Computed values

Compound  Symmetry  System  Functional  Remark  Static permittivity
BaCaMgTe3  No. 63  -3% isotropic strain within the (100) plane  GGA-PBEsol  doubtful  13